At the r²SCAN level, cleavage on the (111) plane of CdSe (space group F-43m) (cut between atomic planes 2.65 Å apart, with Cd outermost on one side and Se on the other) (remark: not checked against measurements) shows a σ_max of the rigid traction–separation curve of 10.5 GPa and an opening displacement at peak traction of 0.6 Å. According to r²SCAN, (111) cleavage of MgO (space group Fm3̄m, cubic) (interlayer spacing 1.21 Å at the cut, O termination on one face and Mg on the other) (remark: not checked against measurements) has a σ_max of the rigid traction–separation curve of 87.2 GPa and an opening displacement at peak traction of 0.8 Å. According to RPBE on rescaled r2SCAN geometries, (100) cleavage of PtSi (space group Pnma, orthorhombic) (isostructural with MnP, b axis shortest and c longest, split between layers 0.81 Å apart to give two silicon-terminated surfaces) (remark: not checked against measurements; in r2SCAN the structure is unstable, or nearly so, even before it's strained; another cut of this plane is weaker) has a peak cohesive stress in unrelaxed cleavage, approximated by the stress at r2SCAN's peak-stress opening of 23.6 GPa.